Calculated properties

## Si₂CN₄ [Aea2, orthorhombic], Ge atom occupying a C lattice site (Ge(C)), substituted fraction x = 1/4
PET-OMAD-S (machine-learned potential) results
substitution energy: 2.9 eV